* free-standing monolayer 1H-TaS2 with two S vacancies, one in each face and as close as they can be, periodic boundary conditions, 46-atom sheet: rev-vdW-DF2 work function 5.96 eV
* Al<sub>3</sub>Sc (space group #221), freestanding 3.03-nm-thick (110)-oriented thin film, atomic layers: 21, termination: Al on both faces: PBEsol on rescaled r2SCAN geometries (remark: this method missed its lab check on elements' work functions) workfunction ϕ 4.08 eV
* clean Pt(111) surface after uptake of 3.7 Br atoms/nm², 0.80 nm² surface cell: rev-vdW-DF2//r2SCAN+rVV10 (remark: r2SCAN+rVV10 missed its lab check on level shifts; r2SCAN+rVV10's magnetism here may be an artefact) electronic work function 5.10 eV, change in surface work function compared with the surface before modification -0.83 eV
* NbAs (space group #109), freestanding 1.18-nm-thick (001)-oriented thin film, thickness: 8 atomic layers, termination: asymmetric (Nb on top), adsorbate: H (ordered, top side only), coverage: 8.3 atoms/nm²: PBEsol on rescaled r2SCAN geometries (remark: this method missed its lab check on elements' work functions) average work function of the top and bottom surfaces 5.16 eV
* adsorbed layer of P atoms on Ni(111), surface cell area 0.85 nm²: rev-vdW-DF2 eΦ at an adsorbate coverage of 16.5 per nm² 4.86 eV, average net Bader charge on each adsorbate at 16.5 nm^-2 -0.03 e, eΦ at an adsorbate coverage of 18.9 per nm² 4.68 eV, average net Bader charge on each adsorbate at 18.9 nm^-2 -0.02 e
* SiCl-covered Si-terminated (10-11) surface of hexagonal MoSi<sub>2</sub>, surface cell area 1.07 nm²: rev-vdW-DF2 eΦ at an adsorbate coverage of 3.7 per nm² 5.17 eV, average net Bader charge on each adsorbate at 3.7 nm^-2 -0.11 e, eΦ at an adsorbate coverage of 4.7 per nm² 5.15 eV, average net Bader charge on each adsorbate at 4.7 nm^-2 -0.12 e, eΦ at an adsorbate coverage of 5.6 per nm² 5.10 eV, average net Bader charge on each adsorbate at 5.6 nm^-2 -0.12 e
* CuAl<sub>2</sub> (space group #140), freestanding 1.7-nm-thick (100)-oriented thin film, 17-atomic-layer slab with two Al-terminated surfaces, each cleaved 1.09 Å above the underlying Al layer: r2SCAN meta-GGA (remark: this method missed its lab check on elements' work functions) workfunction ϕ 4.47 eV
* an adlayer of atomic P on Cu(111), 0.9 nm² cell: rev-vdW-DF2 eΦ at an adsorbate coverage of 1.1 per nm² 5.20 eV, average net Bader charge on each adsorbate at 1.1 nm^-2 -0.24 e, eΦ at an adsorbate coverage of 4.4 per nm² 5.11 eV, average net Bader charge on each adsorbate at 4.4 nm^-2 -0.16 e, eΦ at an adsorbate coverage of 6.7 per nm² 4.98 eV, average net Bader charge on each adsorbate at 6.7 nm^-2 -0.11 e